4H-SiC, hydrogen atom occupying a carbon lattice site (H_C), 4H, k (quasi-cubic) C site, charge state -1, off-site H, free-carrier scattering excluded, 1e20 cm^-3, T = 300 K, relaxation-time approx.
functional: PBEsol (partly with r2SCAN force constants) + T-matrix and Boltzmann transport
remark: the same calculation in r2SCAN missed its lab check on dopants that give free carriers; the defect's scattering is probably a little low; from a small supercell, whose images affect the defect strongly; rough, as a distortion around the defect is nearly unstable
frequency below which phonons contribute 50% of κ_L: 4.1 THz
mean free path below which phonons carry 50% of the heat: 110 nm

c-BN, iron interstitial (Feᵢ), charge state -1, 1 unpaired electron, free-carrier scattering neglected, defect concentration 1 × 10²⁰ cm⁻³, T = 300 K, RTA
functional: r2SCAN + T-matrix and Boltzmann transport
remark: this method missed its lab check on dopants that give free carriers; the defect's scattering is probably a little low; leaves out scattering by the defect's spin or reorientation; may not be converged in the phonon mesh
frequency below which phonons contribute 50% of κ_L: 6.4 THz
mean free path below which phonons carry 50% of the heat: 140 nm

beta-Si₃N₄, arsenic atom occupying a silicon lattice site (As_Si), RTA at 300 K, 1×10²⁰ cm⁻³ defects in the -3 charge state, As displaced on relaxation into an interstitial–vacancy-like pair, without phonon–carrier scattering
functional: HSE06 (partly with r2SCAN force constants) + T-matrix and Boltzmann transport
remark: the same calculation in r2SCAN missed its lab check on dopants that give free carriers; the defect's scattering is probably a little low; this method makes the pure crystal's conductivity far too high
frequency below which phonons contribute 50% of κ_L: 2.5 THz
mean free path below which phonons carry 50% of the heat: 280 nm

C (Fd3̄m), sodium interstitial (Naᵢ), charge state -1, free-carrier scattering neglected, defect concentration 1 × 10²⁰ cm⁻³, T = 300 K, RTA
functional: r2SCAN + T-matrix and Boltzmann transport
remark: this method missed its lab check on dopants that give free carriers
frequency below which phonons contribute 50% of κ_L: 3.7 THz
mean free path below which phonons carry 50% of the heat: 2700 nm